formula, space group, case, functional, result
SrAu2ZnSn, I-4m2, "neutral Sn-on-Au antisite, 25-atom cell", PBEsol, average DOS within approximately ±0.4 eV of the Fermi level 0.425 states/eV per atom
Ti7WCu8, #38, -, LDA, average DOS within approximately ±0.4 eV of the Fermi level 0.660 states/eV per atom
Hf3ZrCl8, Cm, -, HSE06+D3(BJ), calculated E_gap 1.3 eV
CaRhIrSn2, #129, "indium incorporated on the tin sublattice (5-fold site), 25% In substitution", PBEsol, average DOS within approximately ±0.4 eV of the Fermi level 0.479 states/eV per atom